DFT-HSE06 gives Ga<sub>5</sub>NPAs<sub>3</sub> in P1 (ordered P1 structure with 40% unlike-atom pairs) an energy relative to the Cm order with 42% unlike pairs of 2.678 meV/atom.
revPBE0 gives Ga<sub>2</sub>AlB<sub>2</sub>As<sub>5</sub> in Cm (ordered Cm structure with 50% unlike-atom pairs) (remark: doubtful: it includes the strain energy of another functional's geometry) an energy relative to the Cm order with 42% unlike pairs of -0.334 meV/atom.